a Nb2C(11-20) slab [P-3m1] (4.7 Å slab) was studied in PBEsol, where its density of states within about 0.2 eV of the Fermi energy equals 0.831 states/eV per atom.

Within r2SCAN, a Sb_Se center in Te5Se [C2] (1 in every 6 substituted) is found to have a substitution energy of 0.22 eV.